| crystal | space group | system | functional | remark | result | measured |
|---|---|---|---|---|---|---|
| YAg2In2 | I4/mmm | - | r²SCAN | - | formation energy -0.3 eV atom⁻¹ | - |
| ordered NbW₀.₅Mo₀.₅Se₄ | Pmm2, #25 | +2.25% [100] uniaxial strain | r2SCAN+D3(BJ) | - | volume 22 Å^3/atom | - |
| La₄IrO₇ | C2/m, #12 | at 6 GPa | MACE-MPA-0 (machine-learned potential) | - | volume 15 Å^3/atom | - |
| MoRh | Pmma, #51 | - | r2SCAN+SOC | - | calculated band gap 0.0 eV | MoRh (phase not stated): band gap = 0 eV (a metal, no gap) |
| Fe₅Ga₂Si | I4/mmm, #139 | (001) biaxial strain, ε_∥ = +1.5%, ε_⊥ = 0 | PBEsol+DMFT | - | calculated band gap 0.0 eV | - |
| RuCo₄Al₅ | P4/mmm, #123 | - | AM05 | doubtful: it includes the strain energy of another functional's geometry | formation energy -0.6 eV atom⁻¹ | - |
| SiO₂ | P1, #1 | - | HSE06 | - | electron band mass 0.58 m_e | SiO2 (amorphous): electron mass = 0.5 m_e (film, tunnelling effective mass, thermally grown thin oxide, Fowler-Nordheim tunnelling) |
| Pd10SeS7 | P1 | -1% uniaxial strain along [010] | PBEsol | - | volume 17 Å^3/atom | - |
| In4GaP4Bi | R3m | -3% biaxial strain in the (0001) plane | r²SCAN | - | strain perpendicular to the (0001) plane 2.483 % | - |
| ThMn₂Si₂ | I4/mmm, #139 | FM configuration | r²SCAN | - | magnetization M 0.9 μB per atom | - |
| Ti₅WRu₄ | P4/mmm, #123 | - | r²SCAN | - | volume 15 Å^3/atom | - |
| TiFe₂Ga | Fm3̄m, #225 | - | r²SCAN | doubtful | magnetization M 0.9 μB per atom | - |
| Hf₂ReS₃Se₃ | Cm, #8 | - | r2SCAN+rVV10 | - | volume 22 Å^3/atom | - |
| Ca₂Pd₆B | Fm3̄m, #225 | - | LDA | - | DOS near E_F (about ±0.2 eV) 0.198 states/eV per atom | - |
| WPt₇ | I4/mmm, #139 | - | r²SCAN | - | theoretical density 20.93 g/cm^3; average nearest-neighbour interatomic distance 2.748 Å; lattice parameter a 3.956 Å; lattice parameter c 15.71 Å; mean bond length between the W site and its 12 nearest neighbours 2.753 Å | - |
| Sr₂RhZn | P2₁/m, #11 | - | PBEsol | - | volume 27 Å^3/atom | - |